Simulation summary

Nd2BiO2 in I4/mmm
functional: DFT-r2SCAN
compression modulus: 69 GPa

VOCl in Pmmn, temperature: 300
functional: HSE06+D3
4-phonon scattering normalised by total scattering for heat-transporting modes at 300 K (phonon Boltzmann equation, HSE06 hybrid DFT): 17.4 %
phonon MFP at 50% of cumulative κL at 300 K from the HSE06 Boltzmann transport equation: 46.9 nm

columbite cobalt(II) niobate
functional: r2SCAN+U
formation enthalpy: -2.66 eV atom⁻¹

LiMg6Rh in I4/mmm
functional: DFT-r2SCAN
magnetic moment: 0.00 μB/atom

AgRuO4 (1 0 3) surface in I41/a
functional: DFT-r2SCAN
vacuum work function: 5.26 eV

Ba2ZnSb2 in Ibam
functional: strained cells' stresses (r2SCAN+rVV10)
longitudinal elastic stiffness given to AMSET: 63 GPa

benitoite-type BaTiSi3O9 (10-12) surface
functional: DFT-r2SCAN
remark: may be polar
γ_surf: 1.27 J/m2

Al2SbP in I-42d
functional: Boltzmann equation in the hybrid HSE06
κC/(κP + κC) at 300 K (phonon BTE, HSE06): 0.51 %
ratio of maximum to minimum directional lattice thermal conductivity at 300 K from the Boltzmann transport equation with HSE06: 1.08
phonon thermal conductivity κph in the direction where it is lowest, from the Boltzmann equation with HSE06 at 300 K: 30.35 W/m·K
mean frequency-normalised phonon linewidth at 300 K from HSE06 Boltzmann transport: 0.41 %
average lattice thermal conductivity at 300 K (HSE06): 31.96 W/m·K

Ag2GeTe2Se in Cc
functional: DFT-HSE06
calculated Eg: 1.14 eV

SrCoGa4 in Pmma
functional: DFT-r2SCAN
magnetic moment: 0.00 μB/atom

SmAsO4 in I41/a
functional: DFT-HSE06
remark: 4f moments left out
magnetic moment: 0.00 μB/atom

InTaSe2 in P-6m2
functional: r2SCAN+rVV10, for the best-conducting or the mean polarisation
remark: above a zero of ε1 at 1.68 eV that is too damped to count
lowest plasmon energy for the most conductive or the average polarisation: 8.78 eV